| Formula | Space group | System | Functional | Volume per atom [A^3/atom] |
|---|---|---|---|---|
| Sr2ZrPbO6 | P4mm | - | DFT (PBEsol) | 14.8 |
| TiGeO4 | P-421m | - | DFT (PBE) | 10.2 |
| CaVAsO6 | Cm | -1% equibiaxial strain in (001) | PET-OMAD-S (machine-learned potential) | 14.4 |
| Ge3C | P3m1 | - | DFT-LDA | 16.6 |
| Sr2ZrSnO6 | I4/m | under uniaxial strain of -0.8% in the [001] direction | MACE-MPA-0 (machine-learned potential) | 14.0 |
| Mg2ZnO3 | Immm | - | rigid-ion Morse (force field) | 9.4 |
| ordered WSe1.5Te0.5 | Imm2 | Imm2 ordering, 29% unlike pairs | rVV10 | 22.7 |
| GeCSi6 | Cm | -3.6% equibiaxial strain in (100) | optB88-vdW | 17.9 |